| Formula | Space group | Method | ε(0) |
|---|---|---|---|
| Ba(PF6)F | P-1 | r2SCAN | 7.0 |
| Ba2SnTe2S2 | P21/m | r2SCAN and r2SCAN+rVV10 | 12.8 |
| PbFe2(AsO4)2(OH)2 | C2/m | r2SCAN+U and HSE06 | 18.0 |
| BiTeSe | C2/m | r2SCAN and r2SCAN+rVV10 | 52.1 |
| Sb2O(SO4)2 | P41212 | r2SCAN | 21.5 |
| Sc2(SeO3)3·3H2O | R3c | r2SCAN | 7.4 |
| Rb2Cu(H2P2O7)2·2H2O | P-1 | r2SCAN and HSE06 | 5.2 |
| chalcopyrite zinc silicon nitride | - | r2SCAN | 9.2 |
| Cs2Hg3I8 | Cm | r2SCAN and r2SCAN+rVV10 | 9.2 |
| AuF4 | Fdd2 | r2SCAN and HSE06 | 5.3 |
| AgBi(CO3)2 | C2/c | r2SCAN | 16.4 |
| WCl4 | P-1 | r2SCAN+U+rVV10 and HSE06 | 6.2 |